Compound  Case  Functional  Remark  Result
bond scission of adsorbed CH2CHC(C)O that gives CHCHC(C)O* and H* on molybdenum (321)  -  rev-vdW-DF2  -  C-H separation at the saddle point for the dissociating bond 1.49 Å; rigid-slab imaginary frequency at the first-order saddle point, given as a positive number 898 1/cm; q_Bader(ads) at the TS -2.25 e; ZPE difference between transition state and initial state -0.18 eV
pair of neutral Ne and Cr atoms in vacuum  lowest electronic state found, relative to the separate atoms  scalar-relativistic CCSD(T)  not checked against measurements  E_int at R = 1.5 Å 4.934 eV; E_int at R = 1.6 Å 3.333 eV; E_int at R = 1.8 Å 1.661 eV; E_int at R = 2 Å 0.826 eV; E_int at R = 2.2 Å 0.450 eV; E_int at R = 2.4 Å 0.261 eV